First-principles data

crystal	case	functional	normal traction at 18% strain [GPa]	normal traction at 21% strain [GPa]	normal traction at 24% strain [GPa]	normal traction at 24.75% strain [GPa]	normal traction at 25.5% strain [GPa]	normal traction at 27% strain [GPa]
a perfect crystal of fcc Cu	pulled normal to (221) at 0 K with the lateral lattice held and no shear, in its smallest cell, which allows no slip, tension positive	DFT-r2SCAN	22.3	22.9	23.1	23.1	23.0	22.9